Computed values

| Compound | Space group | System | Theory | Remark | Result |
|---|---|---|---|---|---|
| Y2C3N6 | C2/m, No. 12 | ε_[010] = +2%, uniaxial | PBEsol | doubtful | hole eff. mass (directional harmonic avg.) 1.482 m₀ |
| LiAgPbSe2 (lithium silver lead selenide) | P2/c, No. 13 | - | r2SCAN | - | hole eff. mass (directional harmonic avg.) 0.573 m₀ |
| ordered AlP0.5As0.5 | Pmn2_1, No. 31 | - | OFR2 | - | hole eff. mass (directional harmonic avg.) 0.396 m₀ |
| C15H10O2 | P-1 | at 4.5 GPa | r²SCAN+D3(BJ) | - | hole eff. mass (directional harmonic avg.) 1.295 m₀ |
| MgCu2I4 (magnesium copper iodide) | I-42m, No. 121 | - | GFN1-xTB (tight binding) | - | hole eff. mass (directional harmonic avg.) 1.088 m₀; Voigt–Reuss–Hill shear modulus 10.74 GPa; Young's modulus (Voigt–Reuss–Hill average) 27.30 GPa; C11 28.38 GPa; C12 16.73 GPa |
| Sc2S3 (scandium sulfide) | Fddd, No. 70 | at p = 0.5 GPa | r²SCAN+D3(BJ) | - | hole eff. mass (directional harmonic avg.) 0.462 m₀ |
| Al6Te2Se3S | P3m1 | -1% biaxial strain in the (0001) plane | PBEsol+D3 | - | hole eff. mass (directional harmonic avg.) 0.312 m₀ |
| ordered Sb2S1.5SeTe0.5 | P3m1, No. 156 | - | r²SCAN+D3(BJ) | - | hole eff. mass (directional harmonic avg.) 1.246 m₀ |
| CTe2 | P4_2/mnm, No. 136 | at p = 2 GPa | rVV10 | doubtful | hole eff. mass (directional harmonic avg.) 0.381 m₀ |
| Sr3Bi2O8 (strontium bismuth oxide) | R-3m, No. 166 | - | PBEsol | doubtful | hole eff. mass (directional harmonic avg.) 0.972 m₀ |
| ordered Sr0.5Ca0.5Sn0.5Ge0.5Se2 | P1, No. 1 | - | r²SCAN+rVV10 | doubtful | hole eff. mass (directional harmonic avg.) 0.504 m₀ |
| CdMgTiSe4 | I-4 | - | PBEsol | - | hole eff. mass (directional harmonic avg.) 0.960 m₀ |
| Al2SSe2 | I4_1md, No. 109 | ε = -3.6% along [110], all other strain components zero | r2SCAN | - | hole eff. mass (directional harmonic avg.) 0.621 m₀; strain energy Es 5.632 meV atom⁻¹; σ (uniaxial, tension positive) -1.731 GPa |
| CaZrSeO6 | P312, No. 149 | (11-20) biaxial strain, ε∥ = +1.6%, ε⊥ = 0 | r2SCAN | doubtful | hole eff. mass (directional harmonic avg.) 5.396 m₀ |
| PbCO3 | Pmmn, No. 59 | at p = 4 GPa | rev-vdW-DF2 | doubtful | hole eff. mass (directional harmonic avg.) 2.571 m₀ |
| SiF4 | C2/c, No. 15 | - | rVV10 | doubtful | hole eff. mass (directional harmonic avg.) 7.030 m₀ |
| thiourea (CH4N2S) phase VI | - | at p = 1 GPa | r²SCAN+D3(BJ)-ATM | - | hole eff. mass (directional harmonic avg.) 1.893 m₀ |
| InGa2Sc3N6 | Amm2 | +1% biaxial strain in the (001) plane | PBEsol | - | hole eff. mass (directional harmonic avg.) 0.146 m₀; strain energy Es 1.561 meV atom⁻¹; mean in-plane normal stress in the tension-positive convention 2.066 GPa |
| CaSnCl4 (calcium tin chloride) | C2/m, No. 12 | - | rev-vdW-DF2 | doubtful | hole eff. mass (directional harmonic avg.) 1.104 m₀ |
| HfSnO4 (hafnium tin oxide) | P-4m2, No. 115 | at p = 6 GPa | r2SCAN | - | hole eff. mass (directional harmonic avg.) 1.593 m₀ |
| Bi3SbS3 | P21/m | - | LDA | - | hole eff. mass (directional harmonic avg.) 0.382 m₀ |
| Si2H4O2SSe | Pc, No. 7 | at p = 1 GPa | rVV10 | - | hole eff. mass (directional harmonic avg.) 4.027 m₀ |
| montroydite (HgO) | Pnma, No. 62 | ε = -2.4% along [010], all other strain components zero | r²SCAN+D3(BJ) | doubtful | hole eff. mass (directional harmonic avg.) 1.237 m₀ |
| Li2AgF3 (lithium silver fluoride) | P-3m1, No. 164 | at p = 3 GPa | AM05 | doubtful | hole eff. mass (directional harmonic avg.) 2.801 m₀ |